Task: estimate the LAK on r²SCAN geometries result for GaP (space group F-43m) doped with 3.9×10²⁰ cm⁻³ Ge occupying 1.56% of the Ga sublattice (neutral dopants arranged periodically, fixed undoped r2SCAN cell, without spin-orbit interaction) (remark: not checked against measurements; its carriers are neither clearly free nor bound).
Answer: energy of the conduction valley at L relative to the band edge (undoped host) 0.229 eV and energy of the conduction valley at Γ relative to the band edge (undoped host) 0.660 eV

Q: What does TASK on r²SCAN geometries give for GaSb (space group F-43m) doped with 2.7×10²⁰ cm⁻³ C occupying 1.56% of the Ga sublattice (periodically arranged neutral impurities, cell dimensions from r2SCAN+rVV10 for the undoped crystal, no spin-orbit interaction) (remark: not checked against measurements)?
A: The energy of the conduction valley at L relative to the band edge (undoped host) is 0.217 eV and the energy of the conduction valley at 0.81 of the way from Γ to X relative to the band edge (undoped host) is 0.670 eV.

Task: estimate the r2SCAN result for GaP (F-43m) at 6.25% C occupancy of the Ga site (1.5×10²¹ C atoms per cm³) (neutral dopants arranged periodically, fixed undoped r2SCAN cell, without spin-orbit interaction) (remark: not checked against measurements).
Answer: energy of the conduction valley at L relative to the band edge (undoped host) 0.186 eV and energy of the conduction valley at Γ relative to the band edge (undoped host) 0.485 eV

Task: estimate the HSE06 on r²SCAN geometries result for GaSb (F-43m) with Si on 6.25% of the Ga sites (1.1×10²¹ cm⁻³) (periodic array of neutral dopants, at the undoped r2SCAN+rVV10 lattice, no spin-orbit coupling) (remark: not checked against measurements).
Answer: energy of the conduction valley at L relative to the band edge (undoped host) 0.178 eV, change on doping in the energy of the conduction valley at L relative to the band edge 0.065 eV, energy of the conduction valley at 0.81 of the way from Γ to X relative to the band edge (undoped host) 0.527 eV and change on doping in the energy of the conduction valley at 0.81 of the way from Γ to X relative to the band edge 0.071 eV